Computed values

Within rev-vdW-DF2, a neutral tellurium antisite on the molybdenum site (TeMo) in MoNbTe4 (P-6m2) (24-atom cell, from the pure elements) is found to have a defect formation enthalpy ΔH_f of 3.57 eV.